{"formula": "Li3AlGa2O6", "sg": "C2/m", "case": "(100) surface, 8.4 Å film", "xc": "PBE+D3(BJ)", "remark": "doubtful: it includes the strain energy of another functional's geometry", "surface energy per unit area [J/m2]": 2.58}
{"formula": "zinc-blende aluminum phosphide", "case": "(110) slab, 9.7 Å slab", "xc": "SevenNet-l3i5+D3(BJ) (machine-learned potential)", "surface energy per unit area [J/m2]": 1.14}
{"formula": "TiBrCl", "sg": "P4/nmm", "case": "(100) slab, 9.2 Å slab", "xc": "PBEsol", "remark": "doubtful: it includes the strain energy of another functional's geometry", "surface energy per unit area [J/m2]": 0.25}
{"formula": "GaInPSb", "sg": "R3m", "case": "(11-20) surface, 6.4 Å film", "xc": "PBEsol", "surface energy per unit area [J/m2]": 0.63}
{"formula": "ZrGeTe", "sg": "P4/nmm", "case": "(100) slab, 15.5 Å slab", "xc": "SevenNet-0 (machine-learned potential)", "surface energy per unit area [J/m2]": 1.01}
{"formula": "Mg₄ZnO₅", "sg": "I4/mmm", "case": "(110) slab, 6.3 Å slab", "xc": "rigid-ion Morse (force field)", "surface energy per unit area [J/m2]": 1.09}
{"formula": "Cd₂SSe", "sg": "P4/mmm", "case": "(110) slab, 11.1 Å slab", "xc": "r2SCAN+rVV10", "remark": "doubtful: it includes the strain energy of another functional's geometry", "surface energy per unit area [J/m2]": 0.47}
{"formula": "LiNbS₃", "sg": "R3c", "case": "(112̄0) slab, 12.6 Å slab", "xc": "PBE", "surface energy per unit area [J/m2]": 0.26}
{"formula": "Ni3Sn4", "sg": "C2/m", "case": "(001) surface, 10.2 Å film", "xc": "PW91", "remark": "doubtful: it includes the strain energy of another functional's geometry", "surface energy per unit area [J/m2]": 1.00}
{"formula": "SnSiO₄", "sg": "Pc", "case": "(010) slab, 10.7 Å slab", "xc": "PBEsol", "surface energy per unit area [J/m2]": 0.75}
{"formula": "CoCuSn₂", "sg": "P3̄m1", "case": "(112̄0) slab, 8.0 Å slab", "xc": "LDA", "remark": "doubtful: it includes the strain energy of another functional's geometry", "surface energy per unit area [J/m2]": 1.59}
{"formula": "TiWRh2", "sg": "P4/mmm", "case": "(110) surface, 5.9 Å film", "xc": "r2SCAN", "remark": "doubtful: it includes the strain energy of another functional's geometry", "surface energy per unit area [J/m2]": 2.63}